Calculations on an adatom of Ti on free-standing monolayer PdS2 (pentagonal) with r2SCAN+rVV10 (remark: not checked against measurements) yield a binding energy of the free neutral atom to the sheet (positive if bound) of 6.20 eV.